Computed values

LiAlO₂ (#39); r2SCAN; energy relative to the I-42d order: 94.88 meV/atom
CdSiAs₂ (#38); PBEsol+D3(BJ) (remark: doubtful: it includes the strain energy of another functional's geometry); energy relative to the I-42d order: 137.1 meV/atom